DFT results

crystal, system, functional, "R(Al-C) in the transition-state geometry, bond broken [angstrom]", lower bound on the imaginary frequency of the transition state [cm-1]
pristine W(110) surface, "reaction AlMe2* → AlMe* + Me* (further dissociation; following AlMe3 → AlMe2* + Me*; the grafted Al is bonded to four W of the surface), surface cell area 1.13 nm²", r²SCAN+rVV10, 2.12, 96